Simulation summary

Calculations on Hf(C) in carbon in Fd-3m, cubic (charge +1, spin 1/2, about Cs symmetry, nucleus: C with 4 C at 1.51 to 1.60 Å and 1 Hf at 2.27 Å, 1.53 Å from the atom with the most spin, mean of 2 alike) with PBEsol on HSE06 geometries yield an isotropic ¹³C hyperfine coupling constant of -4.13 MHz, a dipolar part of the ¹³C hyperfine interaction, (A∥ − A_iso)/2 of 1.64 MHz and a Voronoi atomic spin population ρ of 0.007 electrons. With DD-PBE0 on HSE06 geometries, we obtain for Os(Si) in 4H-carborundum in P63mc, hexagonal (4H polytype, charge +2, spin 1, on the quasi-cubic site of Si, about C3v symmetry, nucleus: C with 3 Si at 1.92 to 1.94 Å and 1 Os at 1.94 Å, 1.94 Å from the atom with the most spin, mean of 3 alike) an isotropic ¹³C hyperfine coupling constant of -8.80 MHz, a dipolar part of the ¹³C hyperfine interaction, (A∥ − A_iso)/2 of -1.94 MHz and a Voronoi atomic spin population ρ of 0.072 electrons.